Simulation summary

hydroxylated monoclinic ZrO2(-111), with 2.3 terminal OH, 2.3 bridging OH and 2.3 H2O per nm², reaction O-H* + MoO2Cl2 → O-MoO2Cl* + HCl (first ligand exchange), 1.33 nm² cell
functional: r²SCAN+rVV10
remark: other bonds change too
highest occupied level of the slab (after the step, with any gaseous product gone, relative to vacuum): -7.04 eV
lowest unoccupied level of the slab (after the step, with any gaseous product gone, relative to vacuum): -4.18 eV
change in the cell's outward dipole (after the step, with any gaseous product gone, from the surface before the step): -0.30 e Å

Ge(111) with a single hydrogen atom chemisorbed on each first-layer germanium atom, etch step (*Ge)GeHF2 + HF(g) + H2O(g) → *GeH + GeHF3(g) + H2O(g) (HF breaking the last Ge-Ge back bond, with H2O as the proton's relay), 1.25 nm² slab model
functional: r²SCAN+rVV10
remark: its k-points omit Γ, so the gap may be too wide
highest occupied level of the slab (before the step, relative to vacuum): -5.08 eV
lowest unoccupied level of the slab (before the step, relative to vacuum): -3.60 eV
highest occupied level of the slab (after the step, with any gaseous product gone, relative to vacuum): -4.69 eV